DFT results

YAl in Cmcm / r²SCAN / magnetic moment 0.14 μB/atom
Hf2Ni2P3 in C2/m, no. 12 / r²SCAN / magnetic moment 0.00 μB/atom
Mg3Ga2Se6 in R3, no. 146 / r²SCAN+rVV10 / magnetic moment 0.00 μB/atom
YBiO3 in R3c, no. 161 / r²SCAN / magnetic moment 0.00 μB/atom